cubic double perovskite barium yttrium niobate(110) surface, 8.9 Å thick; DFT (PBEsol); surface energy γ 1.32 J/m²
WCo(11-20) surface in P-6m2, hexagonal, 8.1 Å thick; DFT (PBEsol); mean NN distance 2.465 Å; film thickness t from the outermost nuclear positions 6.523 Å; shortest nearest-neighbor distance 2.415 Å